r²SCAN predicts that Sc3FeC3 in Cmcm has a lattice constant a of 8.056 Å, a lattice constant b of 9.638 Å and a lattice constant c of 4.690 Å.